Computed values

HSE06 predicts that the (Sc_Hf + C_O) complex in monoclinic HfO2 (charge 0, spin 1/2, on the O site with 3 Hf at a mean 2.08 Å, about C1 symmetry, nucleus: O with 4 Hf at 2.11 to 2.27 Å, 2.55 Å from the atom with the most spin) (remark: the sign means little, as η is near 1) has a ¹⁷O CQ of -1.09 MHz and an asymmetry parameter η of 0.97.